- In-Ga-Zn oxide (amorphous, 2:1:2 metal atomic ratio), Zn atom (bonded to 5 O; to 4 O without the defect; 3.91 Å from the defect) at interstitial H (charge -1; as H on metal; nearest metals Ga at 1.7 Å, In at 1.8 Å, Zn at 3.0 Å, In at 3.0 Å and Zn at 3.1 Å): LAK on r²SCAN geometries (remark: such values missed their lab check; a learned potential made the glass; usually not the lowest form at this charge; includes a lasting rearrangement of the glass) QCC C_Q for Zn-67 -27.2 MHz
- amorphous InZnO_x (In/Zn = 1/2), Zn atom (bonded to 4 O; 3.13 Å from the defect) at an O vacancy holding one H (charge +1; as H on metal; the missing O was bonded to 4 Zn; nearest metals Zn at 1.8 Å, Zn at 1.8 Å, Zn at 2.0 Å, Zn at 2.4 Å and Zn at 3.1 Å): LAK on r²SCAN geometries (remark: such values missed their lab check; a learned potential made the glass) QCC C_Q for Zn-67 15.0 MHz
- amorphous Ga-Zn oxide (Ga:Zn = 1:2), Zn atom (bonded to 4 O at 1.91 to 2.15 Å), defect-free, quenched sample 5: r2SCAN (remark: such values missed their lab check; a learned potential made the glass; the sign means little, as η is near 1) QCC C_Q for Zn-67 24.4 MHz, EFG asymmetry parameter η 0.97
- amorphous In-Ga-Zn oxide (In:Ga:Zn = 2:1:3), Zn atom (bonded to 4 O; 3.12 Å from the defect) at an O vacancy (charge +2; the missing O was bonded to 2 In and 1 Zn; nearest metals Zn at 2.1 Å, In at 2.4 Å, In at 2.8 Å, Zn at 3.1 Å and Zn at 3.1 Å): HSE06 on r²SCAN geometries (remark: such values missed their lab check; a learned potential made the glass; includes a lasting rearrangement of the glass) QCC C_Q for Zn-67 16.6 MHz
- In-Ga-Zn oxide (amorphous, 1:3:6 metal atomic ratio), Zn atom (bonded to 4 O; 3.76 Å from the defect) at two interstitial H from a split H2 (charge 0; as one H on metal and a hydroxyl; the metals nearest to either H are Zn at 1.7 Å, Zn at 1.8 Å, Ga at 2.3 Å, Zn at 2.5 Å and In at 2.7 Å): LAK on r²SCAN geometries (remark: such values missed their lab check; a learned potential made the glass) QCC C_Q for Zn-67 -18.2 MHz
- amorphous In-Ga-Zn oxide (In:Ga:Zn = 1:4:1), Zn atom (bonded to 4 O at 1.87 to 2.11 Å), defect-free, quenched sample 5: HSE06 on r²SCAN geometries (remark: such values missed their lab check; a learned potential made the glass) QCC C_Q for Zn-67 -32.7 MHz
- amorphous GaZnO_x (Ga/Zn = 1/5), Zn atom (bonded to 4 O at 1.91 to 2.02 Å), defect-free, quenched sample 6: HSE06 on r²SCAN geometries (remark: such values missed their lab check; a learned potential made the glass) QCC C_Q for Zn-67 -13.8 MHz
- amorphous InZnO_x (In/Zn = 1/5), Zn atom (bonded to 4 O; to 5 O without the defect; 2.29 Å from the defect) at interstitial H (charge -1; as a hydroxyl; nearest metals Zn at 2.3 Å, Zn at 2.3 Å, Zn at 2.5 Å, Zn at 2.5 Å and In at 2.6 Å): r2SCAN (remark: such values missed their lab check; a learned potential made the glass; it may ionize in a larger cell; metals trap two of the electrons, and in HSE06 such forms are almost never as stable as charge +1; the sign means little, as η is near 1) QCC C_Q for Zn-67 -21.1 MHz, EFG asymmetry parameter η 0.90
- amorphous InZnO_x (In/Zn = 1/1), Zn atom (bonded to 4 O; 3.40 Å from the defect) at an O vacancy (charge +2; the missing O was bonded to 1 In and 2 Zn; nearest metals Zn at 2.0 Å, In at 2.1 Å, Zn at 2.4 Å, Zn at 3.4 Å and Zn at 3.4 Å): LAK on r²SCAN geometries (remark: such values missed their lab check; a learned potential made the glass; includes a lasting rearrangement of the glass) QCC C_Q for Zn-67 23.8 MHz
- amorphous GaZnO_x (Ga/Zn = 2/1), Zn atom (bonded to 4 O; 2.34 Å from the defect) at interstitial H (charge -1; as a hydroxyl; nearest metals Zn at 2.3 Å, Ga at 2.4 Å, Ga at 2.5 Å, Ga at 2.7 Å and Ga at 2.8 Å): r2SCAN (remark: such values missed their lab check; a learned potential made the glass; metals trap two of the electrons; includes a lasting rearrangement of the glass) QCC C_Q for Zn-67 -16.4 MHz, EFG asymmetry parameter η 0.36
- In-Ga-Zn oxide (amorphous, 1:1:4 metal atomic ratio), Zn atom (with a share of the trapped electrons; neighbours O at 2.03, 2.14, 2.21 and 2.49 Å; nearest metal Zn at 2.58 Å; 1.62 Å from the defect) at an O vacancy (charge 0; the missing O was bonded to 3 Zn; nearest metals Zn at 1.6 Å, Zn at 1.7 Å, Zn at 2.1 Å, Zn at 3.0 Å and Zn at 3.0 Å): r2SCAN (remark: such values missed their lab check; a learned potential made the glass) QCC C_Q for Zn-67 16.2 MHz, EFG asymmetry parameter η 0.60
- amorphous GaZnO_x (Ga/Zn = 1/1), Zn atom (bonded to 4 O; 3.33 Å from the defect) at interstitial H (charge -1; as a hydroxyl; nearest metals Zn at 2.4 Å, Ga at 2.4 Å, Zn at 2.4 Å, Zn at 2.6 Å and Ga at 3.2 Å): HSE06 on r²SCAN geometries (remark: such values missed their lab check; a learned potential made the glass; metals trap two of the electrons; includes a lasting rearrangement of the glass; the sign means little, as η is near 1) QCC C_Q for Zn-67 -23.3 MHz
- amorphous InZnO_x (In/Zn = 5/1), Zn atom (bonded to 4 O; 3.17 Å from the defect) at interstitial H (charge +1; as a hydroxyl; nearest metals Zn at 2.5 Å, In at 2.6 Å, In at 2.6 Å, In at 3.0 Å and Zn at 3.2 Å): r2SCAN (remark: such values missed their lab check; a learned potential made the glass) QCC C_Q for Zn-67 -21.7 MHz, EFG asymmetry parameter η 0.60
- In-Ga-Zn oxide (amorphous, 3:1:2 metal atomic ratio), Zn atom (bonded to 6 O; 3.48 Å from the defect) at an O vacancy holding one H (charge -1; as H on metal; the missing O was bonded to 1 In and 2 Zn; nearest metals Zn at 1.8 Å, In at 1.9 Å, Zn at 1.9 Å, In at 3.1 Å and Ga at 3.5 Å): r2SCAN (remark: such values missed their lab check; a learned potential made the glass; it may ionize in a larger cell; metals trap two of the electrons, and in HSE06 such forms are almost never as stable as charge +1; the sign means little, as η is near 1) QCC C_Q for Zn-67 -9.1 MHz, EFG asymmetry parameter η 0.94
- amorphous InZnO_x (In/Zn = 2/1), Zn atom (bonded to 4 O; 3.58 Å from the defect) at an O vacancy with one H 2.5 Å away (charge -1; as H on metal; the missing O was bonded to 4 In; the metals nearest to the vacant site are In at 1.6 Å, In at 1.9 Å, In at 2.4 Å, In at 2.6 Å and Zn at 3.6 Å): LAK on r²SCAN geometries (remark: such values missed their lab check; a learned potential made the glass; it may ionize in a larger cell; metals trap two of the electrons, and in HSE06 such forms are almost never as stable as charge +1) QCC C_Q for Zn-67 10.4 MHz
- amorphous In-Ga-Zn oxide (In:Ga:Zn = 3:1:1), Zn atom (bonded to 4 O; 3.63 Å from the defect) at an O vacancy holding one H (charge -1; as H on metal; the missing O was bonded to 2 In, 1 Ga and 1 Zn; nearest metals Zn at 2.0 Å, Ga at 2.1 Å, In at 2.3 Å, In at 2.5 Å and In at 3.2 Å): HSE06 on r²SCAN geometries (remark: such values missed their lab check; a learned potential made the glass; it may ionize in a larger cell; metals trap two of the electrons, and in HSE06 such forms are almost never as stable as charge +1) QCC C_Q for Zn-67 -30.8 MHz
- amorphous In-Ga-Zn oxide (In:Ga:Zn = 5:1:3), Zn atom (bonded to 4 O; 2.45 Å from the defect) at interstitial H (charge +1; as a hydroxyl; nearest metals Zn at 2.4 Å, Zn at 2.5 Å, Zn at 2.5 Å, In at 2.6 Å and In at 2.7 Å): r2SCAN (remark: such values missed their lab check; a learned potential made the glass; the structure isn't a minimum in HSE06; includes a lasting rearrangement of the glass) QCC C_Q for Zn-67 -21.9 MHz, EFG asymmetry parameter η 0.71
- amorphous In-Ga-Zn oxide (In:Ga:Zn = 1:1:2), Zn atom (bonded to 4 O; 3.97 Å from the defect) at interstitial H (charge -1; as a hydroxyl; nearest metals Zn at 2.5 Å, Ga at 2.5 Å, Zn at 2.6 Å, Ga at 2.7 Å and Zn at 2.8 Å): LAK on r²SCAN geometries (remark: such values missed their lab check; a learned potential made the glass; metals trap two of the electrons, and in HSE06 such forms are almost never as stable as charge +1; includes a lasting rearrangement of the glass) QCC C_Q for Zn-67 12.9 MHz
- In-Ga-Zn oxide (amorphous, 1:2:1 metal atomic ratio), Zn atom (bonded to 4 O; 3.46 Å from the defect) at an O vacancy holding one H (charge +1; as H on metal; the missing O was bonded to 1 In, 1 Ga and 1 Zn; nearest metals Ga at 1.8 Å, Zn at 2.3 Å, In at 2.6 Å, Ga at 3.2 Å and Zn at 3.3 Å): r2SCAN (remark: such values missed their lab check; a learned potential made the glass; the sign means little, as η is near 1) QCC C_Q for Zn-67 -19.4 MHz, EFG asymmetry parameter η 0.91
- In-Ga-Zn oxide (amorphous, 1:3:2 metal atomic ratio), Zn atom (bonded to 5 O; to 4 O without the defect; 2.35 Å from the defect) at interstitial H (charge -1; as a hydroxyl; nearest metals Zn at 2.4 Å, Zn at 2.4 Å, Zn at 2.4 Å, Ga at 2.6 Å and In at 2.7 Å): HSE06 on r²SCAN geometries (remark: such values missed their lab check; a learned potential made the glass; metals trap two of the electrons, and in HSE06 such forms are almost never as stable as charge +1; includes a lasting rearrangement of the glass) QCC C_Q for Zn-67 -21.5 MHz
- low-density amorphous InGaZnO$_4$ (5.24 g/cm³), Zn atom (bonded to 4 O; 2.16 Å from the defect) at an O vacancy with one H 4.2 Å away (charge -1; as H on metal; the missing O was bonded to 2 In and 1 Zn; the metals nearest to the vacant site are In at 1.6 Å, In at 1.8 Å, Zn at 2.2 Å, Zn at 2.6 Å and In at 3.4 Å): LAK on r²SCAN geometries (remark: such values missed their lab check; a learned potential made the glass; metals trap two of the electrons, and in HSE06 such forms are almost never as stable as charge +1; the sign means little, as η is near 1) QCC C_Q for Zn-67 -19.9 MHz
- amorphous InZnO_x (In/Zn = 1/3), Zn atom (bonded to 4 O; 2.68 Å from the defect) at interstitial H (charge -1; as a hydroxyl; nearest metals In at 2.6 Å, Zn at 2.7 Å, In at 2.7 Å, Zn at 2.9 Å and Zn at 2.9 Å): r2SCAN (remark: such values missed their lab check; a learned potential made the glass; it may ionize in a larger cell; metals trap two of the electrons, and in HSE06 such forms are almost never as stable as charge +1; includes a lasting rearrangement of the glass) QCC C_Q for Zn-67 16.8 MHz, EFG asymmetry parameter η 0.57